First-principles data

At the r²SCAN ΔSCF on r²SCAN+rVV10 geometries level, a surface Zn atom (bonded to 3 O, and to F of the adsorbate; level with the adsorbate-free surface's top heavy atom) beside reacted ClF3 (split into ClF2 (on O and Zn) and F (on Zn)) on clean (10-10) surface of wurtzite ZnO (surface coverage 0.75 nm⁻²) (remark: its lab check passed, but had no case like this; its calibration, in a metal, may not carry over; other products may be lower) shows a Zn 2p3/2 binding energy (referenced to the vacuum level of the adsorbate-free surface, calibrated to one measured line) of 1026.26 eV.

At the r²SCAN+rVV10 level, a single Co adatom on bare Si0.5Ge0.5(100), with buckled dimers (p(2×2)) (including any reaction with the surface) (remark: this method missed its lab check; an atom lies within the surface; it reacts with the surface, and a lower structure may well be missing) shows an E_bind vs. free atom (> 0 if bound) of 4.01 eV.

At the r²SCAN+rVV10//rev-vdW-DF2 level, the elementary step CH2N* + * → CH2* + N* on Ni2Al3(10-11) with Al termination (remark: the same calculation in rev-vdW-DF2 missed its lab check; a structure isn't fully relaxed) shows an activation energy (E_a) relative to the adsorbed reactant state of 0.97 eV.

At the optB86b-vdW on r²SCAN geometries level, an interstitial Nb atom in Ti5Si3 in P63/mcm (remark: not checked against measurements; it pushes an atom of Ti off its site) shows a heat of solution of Nb from bulk niobium of 2.68 eV.

According to optB88-vdW//rev-vdW-DF2, IrO(hfac) adsorbed on the Ir(100) surface (hfac: hexafluoroacetylacetonate) (remark: the same calculation in rev-vdW-DF2 missed its lab check) has a ΔE_f (vs. Ir(s), H2O(g), CH4(g), HF(g), H2(g)) of 8.80 eV.

According to LAK on r²SCAN geometries, heavily magnesium-doped SiGe (F-43m, 1.5×10²¹ dopant atoms/cm³ on 6.25% of the silicon sites) (ordered-alloy model without spin-orbit coupling, periodic arrangement of neutral dopant atoms, undoped bulk r2SCAN cell dimensions) (remark: not checked against measurements; one dopant per cell can't show mixed charge states) has a number of free holes per dopant atom of 2.

According to HSE06 on r²SCAN geometries, the O atom (of those within 4 Å) whose 1s level changes most at an O vacancy (charge 0) in amorphous multicomponent oxide with In, Ga and Zn cations in a mole ratio of 1:2:1 (remark: such values missed their lab check; a learned potential made the glass; some sites include a lasting rearrangement of the glass) has a 32-site mean of the magnitude of C_Q = eQV_zz/h for O-17 of 5.09 MHz, a minimum magnitude of the ¹⁷O quadrupolar coupling constant C_Q over 32 sites of 1.89 MHz, a max abs(C_Q) of ¹⁷O over 32 sites of 7.72 MHz, a variability (1 SD) in the magnitude of the ¹⁷O QCC (C_Q) across 32 sites of 1.39 MHz, an average absolute ¹⁷O quadrupole coupling constant C_Q for the 7 sites where O is bonded to 2 Ga and 1 Zn of 5.60 MHz and an average absolute ¹⁷O quadrupole coupling constant C_Q for the 3 sites where O is bonded to 2 In and 1 Ga of 5.23 MHz.

According to HSE06 hybrid DFT, Hf on the Ga site neighboring an O interstitial in beta-Ga2O3 (charge 0, spin 1/2, on the Ga site with 6 O at a mean 2.00 Å, about C1 symmetry, nucleus: O with 3 Ga at 1.84 to 1.94 Å, 2.2 Å from the atom with the most spin) (remark: this charge is never the stable one) has a ¹⁷O hyperfine coupling (A_xx + A_yy + A_zz)/3 of -45.5 MHz, a ¹⁷O dipolar hyperfine coupling T (A∥ = a_iso + 2T) of -22.5 MHz, an e²qQ/h for ¹⁷O of 4.65 MHz, an EFG asymmetry parameter η of 0.40, a net unpaired spin inside the atomic Voronoi polyhedron of 0.124 electrons and an atomic s spin population ρ_s (PAW sphere) of 0.006 electrons.